DFT results

elementary step C2H2* → 2CH* on Al3Sc(111) (Al/Sc-terminated) / optB88-vdW//rev-vdW-DF2 (remark: not checked against measurements) / reaction energy (each species adsorbed separately): 0.34 eV